product complex (PC) for the abstraction RhCl3(g) + H(g) → RhCl2(g) + HCl(g), spin-1/2 state by ωB97M-V//ωB97X-D3(BJ) (remark: not checked against measurements; a ground state's spin is unsure) → enthalpy minus the summed enthalpies of the isolated reactants, all at 298 K -266.0 kJ mol⁻¹
amorphous InGaZnO4, O atom (bonded to 1 In, 1 Ga and 2 Zn; 3.34 Å from the defect) at an O vacancy (charge +2; the missing O was bonded to 1 Ga and 2 Zn; nearest metals Zn at 2.3 Å, Zn at 3.0 Å, Ga at 3.4 Å, Zn at 3.5 Å and Ga at 3.6 Å) by DFT (r2SCAN) (remark: not checked against measurements; a learned potential made the glass; includes a lasting rearrangement of the glass; without the cell's charged background, about 0.2 eV higher per unit of positive charge; with the core hole its sign may differ) → initial-state oxygen 1s core-electron binding energy minus its mean value in the film without defects 0.13 eV, initial-state contribution to the O 1s binding energy shift, referenced to the same atom with no defect present -0.06 eV
2×1-reconstructed Si(001) with unrebonded SB steps, otherwise H-terminated, reaction NH3(g) → NH2* + H* (dissociative adsorption) at two neighbouring atoms of a step's edge (bare Si and bare Si), periodic surface cell, 4.73 nm² by rev-vdW-DF2//r2SCAN+rVV10 (remark: r2SCAN+rVV10 missed its lab check on barriers; a spin crossing wasn't calculated) → activation energy from the adsorbed state 0.41 eV, apparent activation energy (TS relative to the separated reactants) -1.11 eV, reverse activation energy 1.34 eV
the gas-phase reaction ZnCl2 → ZnCl + Cl by a collision-limit estimate on ωB97M-V//PBE0-D3(BJ) with Lindemann falloff (remark: not checked against measurements) → log10(k$_{max}$ / s⁻¹) at 300 °C in 100 Pa N$_{2}$, with k$_{max}$ an upper bound on the rate constant -27.7